Calculations on monoclinic Ca₃AlGaAs₄ (space group #5) with PET-OMat-S (machine-learned potential) yield a G_VRH of 27.11 GPa, a Young's modulus E in the Hill approximation of 68.35 GPa, a highest Γ-point phonon frequency of the simulation cell of 331.2 1/cm, a mixing enthalpy with respect to C2/c Ca₃Al₂As₄ and C2/c Ca₃Ga₂As₄ of 0.289 meV/atom, a Poisson's ratio (Voigt–Reuss–Hill average) of 0.261 and a polycrystalline longitudinal sound velocity of 4.664 km s⁻¹. With PET-OMat-S (machine-learned potential), we obtain for orthorhombic Ti₃Pt₃SnSi₂ (space group #44) a G_VRH of 66.76 GPa, a Young's modulus E in the Hill approximation of 174.8 GPa, a Poisson's ratio (Voigt–Reuss–Hill average) of 0.309, a polycrystalline longitudinal sound velocity of 5.120 km s⁻¹, a S-wave velocity of the polycrystalline material of 2.690 km s⁻¹ and a Debye temperature ΘD from the average sound velocity of 341.3 K. With MACE-MPA-0 (machine-learned potential), we obtain for tetragonal CoPdSn₄ (space group #123) a G_VRH of 27.86 GPa, a Young's modulus E in the Hill approximation of 74.82 GPa, an elastic tensor component C11 of 114.1 GPa, an elastic tensor component C12 of 69.96 GPa, an elastic tensor component C13 of 53.69 GPa and an elastic tensor component C33 of 132.3 GPa. With SevenNet-l3i5+D3(BJ) (machine-learned potential), we obtain for Sc7GaN8 (space group I4/mmm) a G_VRH of 138.7 GPa, a Young's modulus E in the Hill approximation of 341.2 GPa, an elastic tensor component C11 of 391.7 GPa, an elastic tensor component C12 of 115.9 GPa, an elastic tensor component C13 of 123.2 GPa and an elastic tensor component C33 of 386.7 GPa. With DFT (r2SCAN), we obtain for cubic Hf₃GeO₈ (space group #215) a G_VRH of 103.9 GPa, a Young's modulus E in the Hill approximation of 274.4 GPa, an elastic tensor component C11 of 430.0 GPa, an elastic tensor component C12 of 167.7 GPa and an elastic tensor component C44 of 88.82 GPa. Calculations on tetragonal In₄P₂AsSb (space group #115) with PET-OMAD-S (machine-learned potential) yield a G_VRH of 23.95 GPa, a Young's modulus E in the Hill approximation of 62.59 GPa, an elastic tensor component C11 of 90.62 GPa, an elastic tensor component C12 of 27.04 GPa, an elastic tensor component C13 of 43.76 GPa and an elastic tensor component C33 of 75.39 GPa. With PET-MAD-S 1.6 (machine-learned potential), we obtain for tetragonal LaCdZnAl₂ (space group #119) a G_VRH of 35.83 GPa, a Young's modulus E in the Hill approximation of 93.05 GPa, an elastic tensor component C11 of 119.2 GPa, an elastic tensor component C12 of 39.81 GPa, an elastic tensor component C13 of 66.81 GPa and an elastic tensor component C33 of 109.8 GPa. Calculations on rhombohedral CdHg₂Zn₂Te₅ (space group #160) with PET-OMAD-S (machine-learned potential) yield a G_VRH of 14.84 GPa, a Young's modulus E in the Hill approximation of 39.90 GPa, an elastic tensor component C11 of 61.64 GPa, an elastic tensor component C12 of 33.96 GPa, an elastic tensor component C13 of 29.08 GPa and an elastic tensor component C33 of 78.69 GPa. Calculations on orthorhombic TaNb₃AsP₃ (space group #25) with PET-OMat-S (machine-learned potential) yield a G_VRH of 102.3 GPa, a Young's modulus E in the Hill approximation of 258.8 GPa, a Poisson's ratio (Voigt–Reuss–Hill average) of 0.266, a polycrystalline longitudinal sound velocity of 6.375 km s⁻¹, a S-wave velocity of the polycrystalline material of 3.602 km s⁻¹ and a Debye temperature ΘD from the average sound velocity of 468.3 K. With PET-OMat-S (machine-learned potential), we obtain for trigonal Ga₃SbTe₂ (space group #164) a G_VRH of 14.60 GPa, a Young's modulus E in the Hill approximation of 39.87 GPa, an elastic tensor component C11 of 65.59 GPa, an elastic tensor component C12 of 38.06 GPa, an elastic tensor component C13 of 42.18 GPa and an elastic tensor component C33 of 68.42 GPa. Calculations on HfMnCoGe (space group F-43m) with PET-OMat-S (machine-learned potential) yield a G_VRH of 93.34 GPa, a Young's modulus E in the Hill approximation of 242.1 GPa, an elastic tensor component C11 of 348.4 GPa, an elastic tensor component C12 of 123.9 GPa, an elastic tensor component C44 of 82.50 GPa and a Poisson's ratio (Voigt–Reuss–Hill average) of 0.297. Calculations on InAl4P3As2 (space group R3m) with GFN1-xTB (tight binding) yield a G_VRH of 27.26 GPa, a Young's modulus E in the Hill approximation of 72.00 GPa, an elastic tensor component C11 of 109.0 GPa, an elastic tensor component C12 of 49.34 GPa, an elastic tensor component C13 of 41.03 GPa and an elastic tensor component C33 of 122.1 GPa. With DFT (r2SCAN), we obtain for cubic Ba₂AuAs (space group #225) a G_VRH of 22.51 GPa, a Young's modulus E in the Hill approximation of 56.69 GPa, an elastic tensor component C11 of 80.57 GPa, an elastic tensor component C12 of 18.59 GPa and an elastic tensor component C44 of 18.13 GPa. Calculations on monoclinic SrCaAl₄O₈ (space group #6) with hybrid DFT (HSE06) yield a G_VRH of 91.90 GPa, a Young's modulus E in the Hill approximation of 231.7 GPa, a highest Γ-point phonon frequency of the simulation cell of 727.5 1/cm, a mixing enthalpy with respect to P21/m CaAl₂O₄ and P21/m SrAl₂O₄ of 7.670 meV/atom, a Poisson's ratio (Voigt–Reuss–Hill average) of 0.261 and a polycrystalline longitudinal sound velocity of 8.394 km s⁻¹. Calculations on NaInTe2 (space group P-4m2) with PET-MAD-S 1.6 (machine-learned potential) yield a G_VRH of 6.00 GPa, a Young's modulus E in the Hill approximation of 16.65 GPa, an elastic tensor component C11 of 47.31 GPa, an elastic tensor component C12 of 9.46 GPa, an elastic tensor component C13 of 18.09 GPa and an elastic tensor component C33 of 38.32 GPa. With PET-MAD-S 1.6 (machine-learned potential), we obtain for tetragonal ordered Ta₀.₃₇₅Nb₀.₆₂₅ (space group #123) a G_VRH of 21.35 GPa, a Young's modulus E in the Hill approximation of 60.35 GPa, an elastic tensor component C11 of 144.6 GPa, an elastic tensor component C12 of 101.1 GPa, an elastic tensor component C13 of 101.8 GPa and an elastic tensor component C33 of 141.4 GPa. With SevenNet-l3i5 (machine-learned potential), we obtain for hexagonal IrZn₂Ge (space group #194) a G_VRH of 21.73 GPa, a Young's modulus E in the Hill approximation of 61.43 GPa, an elastic tensor component C11 of 155.4 GPa, an elastic tensor component C12 of 125.0 GPa, an elastic tensor component C13 of 82.10 GPa and an elastic tensor component C33 of 181.0 GPa. With PET-MAD-S 1.6 (machine-learned potential), we obtain for cubic ZrRuAl₂ (space group #216) a G_VRH of 35.14 GPa, a Young's modulus E in the Hill approximation of 97.83 GPa, an elastic tensor component C11 of 165.5 GPa, an elastic tensor component C12 of 143.8 GPa, an elastic tensor component C44 of 73.00 GPa and a Poisson's ratio (Voigt–Reuss–Hill average) of 0.392. With BEEF-vdW, we obtain for trigonal InBiCl₆ (space group #149) a G_VRH of 4.56 GPa, a Young's modulus E in the Hill approximation of 12.14 GPa, an elastic tensor component C11 of 29.19 GPa, an elastic tensor component C12 of 14.32 GPa and an elastic tensor component C13 of 2.96 GPa. With MACE-MPA-0 (machine-learned potential), we obtain for orthorhombic RbNa₂CuO₂ (space group #58) a G_VRH of 16.47 GPa, a Young's modulus E in the Hill approximation of 42.77 GPa, a Poisson's ratio (Voigt–Reuss–Hill average) of 0.299, a polycrystalline longitudinal sound velocity of 4.127 km s⁻¹, a S-wave velocity of the polycrystalline material of 2.211 km s⁻¹ and a Debye temperature ΘD from the average sound velocity of 277.2 K. Calculations on orthorhombic In₆P₃As₂Sb (space group #25) with PET-MAD-S 1.6 (machine-learned potential) yield a G_VRH of 26.02 GPa, a Young's modulus E in the Hill approximation of 67.83 GPa, a Poisson's ratio (Voigt–Reuss–Hill average) of 0.303, a HV (empirical estimate) of 3.929 GPa, a polycrystalline longitudinal sound velocity of 4.210 km s⁻¹ and a S-wave velocity of the polycrystalline material of 2.236 km s⁻¹. Calculations on monoclinic Cs₂H₂S (space group #15) with DFT (PBEsol) yield a G_VRH of 7.37 GPa, a Young's modulus E in the Hill approximation of 19.24 GPa, a Poisson's ratio (Voigt–Reuss–Hill average) of 0.306, a polycrystalline longitudinal sound velocity of 2.607 km s⁻¹ and a S-wave velocity of the polycrystalline material of 1.379 km s⁻¹. With PET-OMAD-S (machine-learned potential), we obtain for tetragonal Cu₂PdSn (space group #123) a G_VRH of 34.43 GPa, a Young's modulus E in the Hill approximation of 95.07 GPa, a highest Γ-point phonon frequency of the simulation cell of 216.3 1/cm, a mixing enthalpy with respect to Pm3̄m Pd₃Sn and Pm3̄m Cu₃Sn of -17.30 meV/atom, a Poisson's ratio (Voigt–Reuss–Hill average) of 0.381 and a polycrystalline longitudinal sound velocity of 4.199 km s⁻¹. With PET-OMat-S (machine-learned potential), we obtain for MgHg2ZnTe4 (space group P-4m2) a G_VRH of 14.52 GPa, a Young's modulus E in the Hill approximation of 38.32 GPa, an elastic tensor component C11 of 59.17 GPa, an elastic tensor component C12 of 17.43 GPa, an elastic tensor component C13 of 29.64 GPa and an elastic tensor component C33 of 46.39 GPa. Calculations on tetragonal Zn₂OS (space group #122) with MACE-MPA-0 (machine-learned potential) yield a G_VRH of 33.21 GPa, a Young's modulus E in the Hill approximation of 88.24 GPa, an elastic tensor component C11 of 111.6 GPa, an elastic tensor component C12 of 71.84 GPa, an elastic tensor component C13 of 74.14 GPa and an elastic tensor component C33 of 109.3 GPa. Calculations on Sr4SbTe2Cl (space group I4/mmm) with SevenNet-0+D3(BJ) (machine-learned potential) yield a G_VRH of 13.75 GPa, a Young's modulus E in the Hill approximation of 36.31 GPa, an elastic tensor component C11 of 78.68 GPa, an elastic tensor component C12 of 18.19 GPa, an elastic tensor component C13 of 15.74 GPa and an elastic tensor component C33 of 52.19 GPa. Calculations on Mo2PtNi (space group Pmm2) with PET-OMat-S (machine-learned potential) yield a G_VRH of 100.3 GPa, a Young's modulus E in the Hill approximation of 264.6 GPa, a Poisson's ratio (Voigt–Reuss–Hill average) of 0.320, a polycrystalline longitudinal sound velocity of 5.418 km s⁻¹, a S-wave velocity of the polycrystalline material of 2.790 km s⁻¹ and a Debye temperature ΘD from the average sound velocity of 382.6 K. Calculations on orthorhombic Ca₂CdSbBi (space group #36) with PET-OMAD-S+D3(BJ) (machine-learned potential) yield a G_VRH of 24.98 GPa, a Young's modulus E in the Hill approximation of 62.39 GPa, a Poisson's ratio (Voigt–Reuss–Hill average) of 0.249, a polycrystalline longitudinal sound velocity of 3.430 km s⁻¹, a S-wave velocity of the polycrystalline material of 1.984 km s⁻¹ and a Debye temperature ΘD from the average sound velocity of 217.5 K. With PET-OMat-S (machine-learned potential), we obtain for kesterite Cu₂NiGeS₄ a G_VRH of 25.75 GPa, a Young's modulus E in the Hill approximation of 69.42 GPa, an elastic tensor component C11 of 95.15 GPa, an elastic tensor component C12 of 65.59 GPa, an elastic tensor component C13 of 65.88 GPa and an elastic tensor component C33 of 99.82 GPa. Calculations on BeCdHgS3 (space group Cm) with PET-OMAD-S+D3(BJ) (machine-learned potential) yield a G_VRH of 24.52 GPa, a Young's modulus E in the Hill approximation of 66.14 GPa, a Poisson's ratio (Voigt–Reuss–Hill average) of 0.349, a polycrystalline longitudinal sound velocity of 4.277 km s⁻¹, a S-wave velocity of the polycrystalline material of 2.062 km s⁻¹ and a Debye temperature ΘD from the average sound velocity of 253.9 K. Calculations on monoclinic KLiSnS₂ (space group #12) with PET-MAD-S 1.6+D3(BJ) (machine-learned potential) yield a G_VRH of 5.58 GPa, a Young's modulus E in the Hill approximation of 15.23 GPa, a Poisson's ratio (Voigt–Reuss–Hill average) of 0.364, a polycrystalline longitudinal sound velocity of 2.972 km s⁻¹, a S-wave velocity of the polycrystalline material of 1.373 km s⁻¹ and a Debye temperature ΘD from the average sound velocity of 156.1 K. Calculations on K4HgSb2 (space group R-3m) with DFT (PBEsol) yield a G_VRH of 5.99 GPa, a Young's modulus E in the Hill approximation of 15.63 GPa, an elastic tensor component C11 of 23.84 GPa, an elastic tensor component C12 of 7.51 GPa and an elastic tensor component C13 of 6.16 GPa.